First-principles data

crystal & symmetry & system & method & remark & result \\
\hline
F_O in low-density a-InGaZnO$_{4}$ (4.75 g/cm³) & - & on a fourfold-coordinated O site with Zn (1.95, 2.00, 2.05 Å) and In (2.06 Å) neighbors in the pristine host & DFT-HSE06 & a learned potential made the glass; not checked against measurements; one site in one model & transition level (+/-) below E$_{c}$ -0.89 eV \\
aqueous conversion of [TiO(C2H3O2)(H2O)4]⁺ (distorted pentagonal bipyramidal, singlet, ligand bound by 2 carboxyl O) to [TiO(C2H4O2)(OH)(H2O)3]⁺ (octahedral, singlet, ligand bound by 1 carboxyl O, protonated at carboxyl O) & - & balanced by liquid water; ligand, in any protonation state: acetate & PBE0-D3(BJ)/SMD//B3LYP-D4 with no outer waters & not checked against measurements & standard Gibbs free energy change at 25 °C 0.4 kJ/mol \\
isolated neutral Zn–Sr atom pair & - & lowest-energy state found, with respect to the isolated atoms & scalar-relativistic LDA & not checked against measurements & interaction energy at a separation of 1.2 Å 54.70 eV; interaction energy at a separation of 1.3 Å 36.89 eV; interaction energy at a separation of 1.4 Å 25.29 eV; interaction energy at a separation of 1.5 Å 17.70 eV; interaction energy at a separation of 1.6 Å 12.69 eV; interaction energy at a separation of 1.8 Å 7.015 eV \\
hydrogen-passivated Si(100)-2×1 surface with one hydrogen atom on each dimer atom & - & etch step (*Si)2(*SiH)SiBr + H2O(g) → (*Si)2SiBr(OH) + *SiH2 (H2O breaking the Si-Si dimer bond), computational cell spanning 1.18 nm² in the surface plane & transition-state theory on HSE06-D3(BJ)//r2SCAN+rVV10 & r2SCAN+rVV10 missed its lab check on barriers & log10 reaction rate (s⁻¹ per free site, from gas, 1 Torr, 25 °C) -18.1; log10 reaction rate (s⁻¹ per free site, from gas, 1 Torr, 250 °C) -9.4; log10 reaction rate (s⁻¹ per free site, from gas, 1 Torr, 600 °C) -4.6; log10 of the rate constant in s⁻¹ for reaction from the adsorbed state at 25 °C -12.3; log10 of the rate constant in s⁻¹ for reaction from the adsorbed state at 250 °C -2.2 \\
rutile tin dioxide & P4$_{2}$/mnm, #136 & F–vacancy complex (F$_\text{O}$–V$_\text{Sn}$), charge -2, spin 1/2, about C1 symmetry, nucleus: Sn with 6 O at 2.03 to 2.07 Å, 3.95 Å from the atom with the most spin & PBEsol on HSE06 geometries & - & atomic spin population (Voronoi partitioning) 0.000 electrons \\
Cu(100)-supported Ru2 cluster & - & lowest-energy geometry found, no chemical reaction with the support & r2SCAN+rVV10 & this method missed its lab check & cluster binding energy per atom vs. separated adatoms on the surface (positive = bound) 0.66 eV; dissociation energy for loss of one atom as an isolated adatom 1.32 eV; formation energy per atom with respect to bulk metal 2.16 eV; mean adsorption energy per atom relative to free atoms (positive = exothermic) 4.51 eV \\
Al(CH3)2Cp adsorbed on Al/Sc-terminated Al3Sc(111) & - & - & rev-vdW-DF2 & this method missed its lab check on binding energies & Gibbs adsorption energy within the harmonic approximation at 200 °C and 10 Pa 0.03 eV; Gibbs adsorption energy within the harmonic approximation at 300 °C and 10 Pa 0.32 eV; Gibbs adsorption energy within the harmonic approximation at 400 °C and 10 Pa 0.60 eV \\
wz-ZnO with a cation-site Cd concentration of 25% & - & (0001) film, in-plane biaxial strain +2%, a single quasi-random Zn$_{36}$Cd$_{12}$O$_{48}$ configuration & DFT (LDA) & not checked against measurements; the gap is narrow, which makes responses unsure & static dielectric tensor component ε$_{11}$ = ε$_{22}$ at constant strain (3 ∥ c) 11.47; ε$_{33}$^S (static) 12.21 \\
amorphous In-Ga-Zn-O (In:Ga:Zn = 1:1:2) & - & O atom (bonded to 1 In, 1 Ga and 2 Zn; 3.10 Å from the defect) at an O vacancy holding one H (charge -1; as H on metal; the missing O was bonded to 1 Ga and 2 Zn; nearest metals Zn at 1.6 Å, Zn at 1.9 Å, Ga at 2.0 Å, Zn at 2.9 Å and Ga at 3.3 Å) & HSE06 on r2SCAN geometries & such values missed their lab check; a learned potential made the glass; it may ionize in a larger cell; metals trap two of the electrons, and in HSE06 such forms are almost never as stable as charge +1 & electric quadrupole coupling constant C_Q of the O-17 nucleus 3.17 MHz \\
MnP-type nickel monosilicide & Pnma, #62 & Rh incorporated on the Ni sublattice & DFT-r2SCAN & not checked against measurements & defect relaxation volume 5.0 Å^3; slope of the defect formation energy versus biaxial strain in the (001) plane (tensile positive) -32 meV/%; strain coefficient of the formation energy for uniaxial stress along [100], tension positive -27 meV/% \\
alpha-quartz SiO2 & P3221 & interstitial O next to interstitial O, charge +1, spin 1/2, about C2 symmetry, nucleus: O with 2 Si at 1.64 Å, 2.08 Å from the atom with the most spin, mean of 2 alike & r2SCAN on HSE06 geometries & the sign means little, as η is near 1 & C$_{Q}$(¹⁷O) -4.85 MHz \\
an adlayer of atomic Al on Pt(111) & - & 1.29 nm² cell & optB88-vdW//rev-vdW-DF2 & not checked against measurements & mean formation energy per adsorbate at 0.8 per nm², against Al(s) -1.70 eV; mean formation energy per adsorbate at 2.3 per nm², against Al(s) -1.59 eV; mean formation energy per adsorbate at 4.7 per nm², against Al(s) -1.59 eV; mean formation energy per adsorbate at 7.0 per nm², against Al(s) -1.41 eV; mean formation energy per adsorbate at 9.3 per nm², against Al(s) -1.33 eV; mean formation energy per adsorbate at 11.7 per nm², against Al(s) -1.20 eV \\